| Crystal | Symmetry | System | Theory | Remark | Result |
|---|---|---|---|---|---|
| tetragonal Ba3SrCa2Mo2O12 | P-4m2 | - | r²SCAN | doubtful | hole eff. mass (directional harmonic avg.) 1.780 m_0 |
| K2PO3F | Pnma | - | LAK | doubtful | hole eff. mass (directional harmonic avg.) 3.339 m_0 |
| 2H-SnS2 | P-3m1 | sheet, 1 layer | LDA | - | hole eff. mass (directional harmonic avg.) 0.422 m_0 |
| rhombohedral Sb2SeTe2 | R3m | freestanding sheet, 2-layer slab | LDA | - | hole eff. mass (directional harmonic avg.) 0.174 m_0 |
| monoclinic Sn3Si2GeC6 | Cm | - | GGA-PBE | - | hole eff. mass (directional harmonic avg.) 0.357 m_0; G_H 110.8 GPa; E_VRH 267.4 GPa; max. Γ phonon freq. (computed cell) 769.0 cm⁻¹; mixing energy relative to SnSiC2 and SnGeC2 in the R3m structure -3.672 meV per atom |
| orthorhombic H2CrO2 | Cmc21 | - | rVV10 | not the ground state; doubtful: the gap is so narrow that the bands may be inverted | hole eff. mass (directional harmonic avg.) 3.097 m_0 |
| gray As | R-3m | sheet, 1 layer | rev-vdW-DF2 | - | hole eff. mass (directional harmonic avg.) 0.139 m_0 |
| rhombohedral In2AlGaO6 | R3 | - | GGA-PBEsol | doubtful | hole eff. mass (directional harmonic avg.) 1.849 m_0 |
| triclinic SnSiGeO6 | P1 | - | GGA-PBE | doubtful | hole eff. mass (directional harmonic avg.) 3.872 m_0 |
| monoclinic HfZrSn2S8 | Pm | - | r2SCAN+D3(BJ) | - | hole eff. mass (directional harmonic avg.) 0.780 m_0 |
| monoclinic Si2Se3S | C2 | - | GGA-PBE | - | hole eff. mass (directional harmonic avg.) 1.061 m_0; G_H 15.35 GPa; E_VRH 36.86 GPa; max. Γ phonon freq. (computed cell) 484.0 cm⁻¹; mixing energy relative to SiS2 and SiSe2 in the I-42d structure 4.681 meV per atom; isotropic Poisson ratio (VRH) 0.201 |
| orthorhombic SnGeSi2O8 | Immm | - | GGA-PBEsol | - | hole eff. mass (directional harmonic avg.) 1.310 m_0; mixing energy relative to GeSiO4 and SnSiO4 in the Cmmm structure 22.41 meV per atom |
| rhombohedral BiSbSTe2 | R3m | - | optB86b-vdW | - | hole eff. mass (directional harmonic avg.) 0.156 m_0 |
| NaBiSO | I41md | - | mBJ | - | hole eff. mass (directional harmonic avg.) 0.367 m_0 |
| monoclinic MgZn5S2Se3Te | Pm | - | r²SCAN | - | hole eff. mass (directional harmonic avg.) 0.376 m_0; mixing energy relative to Zn6S2Se3Te and Mg6S2Se3Te in the Pm structure 16.61 meV per atom |
| tetragonal La3YO4I4 | I4mm | - | vdW-DF-cx | - | hole eff. mass (directional harmonic avg.) 0.699 m_0; mixing energy relative to LaOI and YOI in the P4/nmm structure 12.31 meV per atom |
| monoclinic InAlAsP | Cm | - | PBEsol+D3(BJ) | - | hole eff. mass (directional harmonic avg.) 0.220 m_0 |
| tetragonal Sc8AlInN10 | P4/m | - | GGA-PBEsol | - | hole eff. mass (directional harmonic avg.) 0.405 m_0; mixing energy relative to Sc4InN5 and Sc4AlN5 in the I4/m structure 9.700 meV per atom |
| Hf3ZrSeS7 | - | freestanding sheet | GLLB-SC | - | hole eff. mass (directional harmonic avg.) 0.297 m_0 |
| monoclinic In2TeSe | C2/m | freestanding sheet, 1-layer | r2SCAN+D3(BJ) | - | hole eff. mass (directional harmonic avg.) 0.811 m_0 |
| monoclinic WMoSSe3 | Cm | freestanding sheet, 1-layer | optB88-vdW | doubtful | hole eff. mass (directional harmonic avg.) 0.566 m_0 |
| orthorhombic Al2TaNbO8 | Cmmm | - | GGA-PBE | - | hole eff. mass (directional harmonic avg.) 1.654 m_0 |
| monoclinic Al6As4SbP | Cm | - | PBE+D3(BJ) | - | hole eff. mass (directional harmonic avg.) 0.239 m_0 |
| rhombohedral WSSe | R3m | - | PBE+D3(BJ) | - | hole eff. mass (directional harmonic avg.) 0.702 m_0 |